First-principles data

harmonic transition-state theory on RPBE//rev-vdW-DF2 run on the reaction Si3H8* → SiH3SiHSiH3* + H* on Ni/Si-terminated NiSi(111) precovered with 1.9 (EtCp) per nm², 1.54 nm² cell (remark: the reactant is unbound in this method, so this means little) finished: log10 kf(200 °C) in s⁻¹ = 11.7, log10 kf(300 °C) in s⁻¹ = 11.8, log10 kf(400 °C) in s⁻¹ = 11.9
B3LYP-D4/C-PCM run on Zn-S hydrolysis TS in water, Zn(OH)(H2O)2-SH cluster model of ZnS, 3 further explicit waters, in pure water, hydrolysis; at this point: Zn-O forms and Zn-S breaks finished: length of the Zn–S bond to the leaving group = 3.068 Å, imaginary-mode frequency νi (magnitude) = 96 1/cm, zinc–oxygen separation along the forming bond = 2.070 Å, attack angle relative to the bond to the leaving group = 70 degrees
HSE06 run on interstitial O near the interface of amorphous HfO2 on amorphous In3GaZn2O8, 4.3 Å into the amorphous In3GaZn2O8 from interface 2, bonded to 2 In + 2 Zn at charge +2, bonded to 3 In + 1 Zn at charge -2 (remark: one site in one model; a metastable level; the glass itself may hold the carrier; the defect moves or rebonds away from this site; this method missed its lab check; includes rebonding) finished: configuration-coordinate difference ΔQ between the +1 and 0 charge states = 22.9 amu^½ Å
TASK run on complex of one oxygen vacancy and 2 hydrogen atoms near the interface of SiO2 on GaN(1-100), 0.7 Å into the amorphous SiO2 from interface 1 (remark: one site in one model; a metastable level in HSE06; the same calculation in HSE06 missed its lab check) finished: Fermi level position above the GaN VBM where the stable charge state changes between +1 and 0 = 1.51 eV
PBEsol on HSE06 geometries run on 2H-aluminum nitride, Mg–C complex (MgAl–CN), charge 0, spin 1, about Cs symmetry, nucleus: Al with 3 N at 1.86 to 1.90 Å and 1 C at 1.95 Å, 1.95 Å from the atom with the most spin (remark: the ground state is unsure; the isotropic part lacks core polarization) finished: ²⁷Al isotropic hyperfine coupling constant = -20.2 MHz, b(²⁷Al) = (A∥ − A_iso)/2 = 0.87 MHz
r2SCAN with HSE06 band edges run on hafnium silicate [I41/amd, No. 141], Ti interstitial (Ti_i) (remark: a lower state may be missing; an unsure finite-size correction; such peaks were too low in GaN) finished: PL peak position for radiative electron capture by the +3 charge state = 2.92 eV
r2SCAN+rVV10 run on unsupported (110) nanosheet comprising 8 cationic layers of t-HfO2 (P42/nmc), indexed on a 3.6 × 3.6 × 5.2 Å cell, bare (remark: this method missed its lab check; it may have no barrier to the lower form; only metastable) finished: interlayer relaxation between cation layers 7 and 8 relative to the bulk (numbered from the surface with the higher vacuum level) = 4.9 %
ωB97M-V/C-PCM//B3LYP-D4 run on the aqueous cleavage of the Si-Si bond of SiH(OSiH3)(SiH3)-SiH3 (a cluster model of silicon's native oxide) by F⁻ with NH4⁺, 3 further explicit waters, etchant at 1 mol/L, its parts already together, associative path (remark: this method missed its lab check; the change with temperature is unreliable) finished: log10 k (Eyring, per bond, k in s⁻¹, 80 °C, 1 M preassociated etchant) = 0.1
RPBE//rev-vdW-DF2 run on SiH2I2* → SiH2I* + I* on Br-precovered, Si-terminated TaSi2(10-12) (7.9 Br/nm²), 1.53 nm² cell (remark: the surface itself rearranges; the layer rearranges into a higher form than its reference, and a lower one may exist; an adsorbed state may be short-lived; the layer has a lower arrangement that the search missed; may include a further rebuilding of the surface; only an estimate, as no saddle converged) finished: reverse reaction barrier with respect to separately adsorbed products = 1.93 eV
HSE06 on r2SCAN geometries run on Ga-Zn-O in the amorphous phase (Ga:Zn at. ratio 5:1), H atom (of a hydroxyl; nearest O at 1.001 and 1.61 Å; its O has Ga at 1.89 Å (which has 5 O), Ga at 1.89 Å (4 O)) at interstitial H (charge -1; as a hydroxyl; nearest metals Ga at 2.4 Å, Ga at 2.5 Å, Ga at 2.5 Å, Ga at 2.6 Å and Zn at 2.6 Å) (remark: such values missed their lab check, which had only other elements; a learned potential made the glass; metals trap two of the electrons; includes a lasting rearrangement of the glass) finished: ²H quadrupole coupling constant C_Q = 0.185 MHz, electric field gradient asymmetry parameter = 0.17
r2SCAN with half a core hole run on amorphous Ga-Zn oxide (Ga:Zn = 2:1), O atom (neighbours Ga at 1.89 Å (which has 4 O), Ga at 1.96 Å (5 O), Ga at 2.17 Å (5 O), Ga at 2.18 Å (5 O)), defect-free, quenched sample 2, 1 eV broadening, energy scale calibrated to ZnO's measured peak (remark: such values missed their lab check; a learned potential made the glass) finished: O K-edge absorption onset at a cross section of 0.25 Mb = 532.76 eV, O K-edge XAS centroid (528–548 eV) = 539.03 eV, oxygen K-edge absorption peak energy (1st of 3 peaks) = 535.4 eV, position of the 2nd of 3 oxygen K-edge absorption peaks = 541.0 eV, energy position of peak 3 of 3 in the O K-edge absorption spectrum = 546.0 eV
PBEsol run on alpha-cristobalite SiO2 (101) surface carrying 4.9 × 10¹⁴ single silanols/cm², band of the Si-O stretch of OH bonded to Si (mixed with the motion of the slab's own bonds; the lower in wavenumber of 2 such; 2 modes per cell) at the reacting site after the step O-H* + SiMe2(NMe2)2 → O-SiMe2(NMe2)* + HNMe2, 1.6 nm² cell (remark: not checked against measurements; the product may have lower forms; rough, from few k-points) finished: total in-plane IR intensity per cell (both components added) = 270 km/mol
PBEsol on HSE06 geometries run on beta-gallium(III) oxide [C2/m, No. 12], C atom occupying an O lattice site (CO), charge -1, spin 1/2, on the O site with 3 Ga at a mean 1.87 Å, about Cs symmetry, nucleus: Ga with 1 C at 1.87 Å and 3 O at 1.87 to 1.91 Å, 1.87 Å from the atom with the most spin, mean of 2 alike (remark: the isotropic part lacks core polarization) finished: Fermi contact term for ⁶⁹Ga = -170 MHz, axial hyperfine coupling constant b of ⁶⁹Ga (with A∥ = a + 2b) = 7.08 MHz
optB86b-vdW on r2SCAN geometries run on molybdenum monocarbide [P-6m2, No. 187], V solute, rich limits set by the pure elements or spontaneous vacancies, ignoring other compounds (remark: not checked against measurements) finished: equilibrium interstitial diffusion activation energy Q in the Mo-rich limit, measured from its lowest-energy site = 7.90 eV, equilibrium interstitial diffusion activation energy Q in the C-rich limit, measured from its lowest-energy site = 8.35 eV
HSE06-D3(BJ) on r2SCAN+rVV10 geometries run on lone O atom on freestanding monolayer h-BN hosting a 21.8° tilt boundary of 5–7 rings with homonuclear B–B bonds, the relaxed defect's two sides differ, and one is called the upper, where it lands from above (remark: the gap may be that of the cell's other boundary) finished: calculated zone-center energy gap in a periodic sheet of 96 atoms = 4.31 eV
LAK on r2SCAN geometries run on amorphous Ga-Zn oxide (Ga:Zn = 1:1), O atom (bonded to 3 Ga; 2.81 Å from the defect) at an O vacancy (charge 0; the missing O was bonded to 2 Ga and 1 Zn; nearest metals Ga at 1.7 Å, Zn at 1.9 Å, Ga at 2.9 Å, Ga at 3.0 Å and Ga at 3.6 Å) (remark: such values missed their lab check; a learned potential made the glass; includes a lasting rearrangement of the glass) finished: ¹⁷O quadrupole coupling C_Q (eQV_zz/h) = 5.30 MHz